At the DFT-PBEsol level, BaSr2Bi2 (space group P-3m1, #164) shows a stiffness matrix element C33 of 24.19 GPa, a stiffness matrix element C44 of 19.16 GPa, an ω_max(Γ) of the simulation cell of 113.1 cm^-1, an enthalpy of mixing ΔH_mix from the P-3m1 end members Sr3Bi2 and Ba3Bi2 of -9.696 meV/atom, a Hill-averaged Poisson ratio of 0.289 and a longitudinal wave velocity of the polycrystalline aggregate of 2.716 km s⁻¹. According to DFT-PBEsol, Au5Ag4Al (space group P4/mmm, #123) has a stiffness matrix element C33 of 158.7 GPa, a stiffness matrix element C44 of 49.14 GPa, a Hill-averaged Poisson ratio of 0.407, a longitudinal wave velocity of the polycrystalline aggregate of 3.544 km s⁻¹, a S-wave velocity of the polycrystalline material of 1.401 km s⁻¹ and a Debye temperature from elastic constants of 185.3 K.